Computed values

Task: estimate the r2SCAN+rVV10 result for Ta(NMe2)5 adsorbed on fluorinated β-Ga2O3(010), with 2.9 terminal F and 8.7 bridging F per nm² (not dissociated, surface concentration 0.73E14 cm-2) (remark: partly dissociated, with a bond stretched by over 18%; the surface is metastable, as it has a lower form; a bond of the surface opens).
Answer: shortest Ta(adsorbate)-F(surface) bond length 2.15 Å, shortest N(adsorbate)-Ga(surface) bond length 1.96 Å, largest adsorption-induced change in Ta-N bond length 0.524 Å, largest adsorption-induced change in C-N bond length 0.049 Å and largest adsorption-induced change in C-H bond length -0.018 Å